DFT results

crystal, symmetry, case, measured, method, remark, result
W2Mo2GeSi7, P4mm, -, -, PET-OMat-S (machine-learned potential), -, stiffness matrix element C44 160.9 GPa; Poisson's ratio νH in the Hill approximation 0.195; aggregate compressional wave velocity VP 7.011 km s⁻¹; transverse wave speed cT in a polycrystalline solid 4.316 km s⁻¹; Debye temperature from elastic constants 590.6 K
Lu2InGaO6 (lutetium indium gallium oxide), P-6m2, -, -, MACE-MPA-0 (machine-learned potential), -, stiffness matrix element C44 84.61 GPa
K2CdZnBi2, P-6m2, -, -, PET-MAD-S 1.6 (machine-learned potential), -, stiffness matrix element C44 11.66 GPa; Poisson's ratio νH in the Hill approximation 0.211; aggregate compressional wave velocity VP 2.823 km s⁻¹; transverse wave speed cT in a polycrystalline solid 1.710 km s⁻¹; Debye temperature from elastic constants 172.5 K
InSi2NbO8, I-4m2, -, -, PET-MAD-S 1.6 (machine-learned potential), -, stiffness matrix element C44 92.71 GPa; Poisson's ratio νH in the Hill approximation 0.310; aggregate compressional wave velocity VP 8.328 km s⁻¹; transverse wave speed cT in a polycrystalline solid 4.370 km s⁻¹; Debye temperature from elastic constants 661.8 K
Ba3Sc2S6 (barium scandium sulfide), I4/mmm, -, -, PET-OMAD-S (machine-learned potential), -, stiffness matrix element C44 17.51 GPa
Sc2PCl3, P4/mmm, cell parameters taken from Sc2PBr3, -, MACE-MPA-0 (machine-learned potential), -, stiffness matrix element C44 20.87 GPa; Poisson's ratio νH in the Hill approximation 0.202; aggregate compressional wave velocity VP 5.720 km s⁻¹; transverse wave speed cT in a polycrystalline solid 3.497 km s⁻¹; Debye temperature from elastic constants 390.1 K
RbLaSn2S6 (rubidium lanthanum tin sulfide), P4/mmm, -, -, SevenNet-l3i5 (machine-learned potential), -, stiffness matrix element C44 16.40 GPa; Poisson's ratio νH in the Hill approximation 0.318; aggregate compressional wave velocity VP 4.479 km s⁻¹; transverse wave speed cT in a polycrystalline solid 2.312 km s⁻¹; Debye temperature from elastic constants 261.7 K
MoZr5N6 (molybdenum zirconium nitride), P-6m2, -, -, PET-OMAD-S (machine-learned potential), -, stiffness matrix element C44 124.5 GPa; Poisson's ratio νH in the Hill approximation 0.276; aggregate compressional wave velocity VP 7.338 km s⁻¹; transverse wave speed cT in a polycrystalline solid 4.083 km s⁻¹; Debye temperature from elastic constants 602.2 K
CoPtAl2, P4/mmm, -, -, PET-OMat-S (machine-learned potential), -, stiffness matrix element C44 99.53 GPa; Poisson's ratio νH in the Hill approximation 0.381
Li2CaMgP2O8, P-3, -, -, SevenNet-0 (machine-learned potential), -, stiffness matrix element C44 45.79 GPa; Poisson's ratio νH in the Hill approximation 0.304; aggregate compressional wave velocity VP 6.823 km s⁻¹; transverse wave speed cT in a polycrystalline solid 3.623 km s⁻¹; Debye temperature from elastic constants 546.2 K
PdPtGaAl intermetallic, P4mm, -, -, SevenNet-l3i5 (machine-learned potential), doubtful: it relaxed to a cell whose proportions differ from the given one's by over 8%, stiffness matrix element C44 15.35 GPa; Poisson's ratio νH in the Hill approximation 0.455
Pt4AgAuIn2 intermetallic, P4/mmm, -, -, PET-OMat-S (machine-learned potential), -, stiffness matrix element C44 60.14 GPa
AlTaW2Mo4 intermetallic, R-3m, -, -, PET-OMat-S (machine-learned potential), -, stiffness matrix element C44 75.41 GPa
Cu2MnHfS4 (copper manganese hafnium sulfide), I-42m, -, -, MACE-MPA-0 (machine-learned potential), not the ground state, stiffness matrix element C44 21.67 GPa; Poisson's ratio νH in the Hill approximation 0.382; aggregate compressional wave velocity VP 4.378 km s⁻¹; transverse wave speed cT in a polycrystalline solid 1.915 km s⁻¹; Debye temperature from elastic constants 234.8 K
GaAlBAs3, P3m1, -, -, PET-MAD-S 1.6 (machine-learned potential), -, stiffness matrix element C44 45.74 GPa
In2PSb, P3m1, -, -, LDA, doubtful, stiffness matrix element C44 20.62 GPa; Poisson's ratio νH in the Hill approximation 0.306; Vickers hardness predicted by an empirical model 3.697 GPa; aggregate compressional wave velocity VP 4.013 km s⁻¹; transverse wave speed cT in a polycrystalline solid 2.120 km s⁻¹; Debye temperature from elastic constants 229.3 K
InGa2As3 (indium gallium arsenide), P3m1, -, -, PET-OMat-S (machine-learned potential), -, stiffness matrix element C44 28.21 GPa; Poisson's ratio νH in the Hill approximation 0.257; Vickers hardness predicted by an empirical model 4.726 GPa; aggregate compressional wave velocity VP 4.316 km s⁻¹; transverse wave speed cT in a polycrystalline solid 2.467 km s⁻¹; Debye temperature from elastic constants 276.2 K
SrVO2Se, P4/mmm, -, -, PET-OMat-S (machine-learned potential), -, stiffness matrix element C44 32.36 GPa; Poisson's ratio νH in the Hill approximation 0.307
w-BN, -, -, "Knoop hardness = 3400 kgf/mm² (wurtzite), longitudinal speed of sound = 16000 m/s, or 16 km/s (wurtzite, orientational average, inelastic X-ray scattering), transverse speed of sound = 11450 m/s (wurtzite, orientational average, inelastic X-ray scattering), Debye temperature = 1400 K (wurtzite, 300 K); BN (cubic, F-43m): Poisson's ratio = 0.15", MACE-MPA-0 (machine-learned potential), -, stiffness matrix element C44 258.0 GPa; Poisson's ratio νH in the Hill approximation 0.188; Vickers hardness predicted by an empirical model 47.74 GPa; aggregate compressional wave velocity VP 15.29 km s⁻¹; transverse wave speed cT in a polycrystalline solid 9.476 km s⁻¹; Debye temperature from elastic constants 1726 K
ZrTaB2 (zirconium tantalum boride), P4/mmm, -, -, MACE-MPA-0 (machine-learned potential), -, stiffness matrix element C44 99.84 GPa; Poisson's ratio νH in the Hill approximation 0.254; aggregate compressional wave velocity VP 6.605 km s⁻¹; transverse wave speed cT in a polycrystalline solid 3.791 km s⁻¹; Debye temperature from elastic constants 527.8 K
Hg3SSeTe, P3m1, -, -, PET-OMat-S (machine-learned potential), -, stiffness matrix element C44 12.43 GPa; Poisson's ratio νH in the Hill approximation 0.342; aggregate compressional wave velocity VP 2.789 km s⁻¹; transverse wave speed cT in a polycrystalline solid 1.368 km s⁻¹; Debye temperature from elastic constants 144.8 K
MoTi intermetallic, Pm-3m, cell parameters taken from NbTi, -, GGA-PBE, -, stiffness matrix element C44 2.33 GPa; Poisson's ratio νH in the Hill approximation 0.470; aggregate compressional wave velocity VP 4.291 km s⁻¹; transverse wave speed cT in a polycrystalline solid 1.025 km s⁻¹; Debye temperature from elastic constants 134.2 K
Cd8SSe4Te3, P3m1, -, -, PET-OMAD-S (machine-learned potential), -, stiffness matrix element C44 12.15 GPa
ZrNbCSi, R3m, -, -, MACE-MPA-0 (machine-learned potential), -, stiffness matrix element C44 64.08 GPa; Poisson's ratio νH in the Hill approximation 0.318; aggregate compressional wave velocity VP 6.143 km s⁻¹; transverse wave speed cT in a polycrystalline solid 3.177 km s⁻¹; Debye temperature from elastic constants 426.3 K
InGaS2 (indium gallium sulfide), P-6m2, -, -, SevenNet-0+D3(BJ) (machine-learned potential), -, stiffness matrix element C44 10.01 GPa
MgHg3Zn2S6, P3m1, -, -, PET-MAD-S 1.6 (machine-learned potential), -, stiffness matrix element C44 16.86 GPa; Poisson's ratio νH in the Hill approximation 0.359; aggregate compressional wave velocity VP 3.901 km s⁻¹; transverse wave speed cT in a polycrystalline solid 1.830 km s⁻¹; Debye temperature from elastic constants 214.9 K
Al4Se3S, P3m1, -, -, MACE-MPA-0+D3(BJ) (machine-learned potential), -, stiffness matrix element C44 10.80 GPa
SnGe11 (tin germanide), P3m1, -, -, PET-OMAD-S (machine-learned potential), -, stiffness matrix element C44 30.11 GPa
Tl6Sb5Bi, P-4m2, cell parameters taken from In6Sb5Bi, -, PET-OMAD-S (machine-learned potential), -, stiffness matrix element C44 21.41 GPa
fluorite-type CoSi2, -, -, "C44 = 84 GPa (single crystal, 298 K, ultrasonic)", PW91, -, stiffness matrix element C44 82.66 GPa
GeVCSn, P-4m2, -, -, PET-OMat-S (machine-learned potential), -, stiffness matrix element C44 21.31 GPa
Cs2AgSbI6, P4/mmm, -, -, MACE-MPA-0 (machine-learned potential), -, stiffness matrix element C44 5.42 GPa; Poisson's ratio νH in the Hill approximation 0.289; aggregate compressional wave velocity VP 2.323 km s⁻¹; transverse wave speed cT in a polycrystalline solid 1.265 km s⁻¹; Debye temperature from elastic constants 117.4 K